Simulation summary

initially clean ZrN(100) after adsorption of 9.5 I atoms per nm², 0.84 nm² supercell by r2SCAN+rVV10 (remark: from a provisional projection) → average ICOHP of the I-Zr bonds for added I coordinated to 2 Zr -2.62 eV, mean BO(I–Zr) by ICOBI, added I bonded to 2 Zr 0.57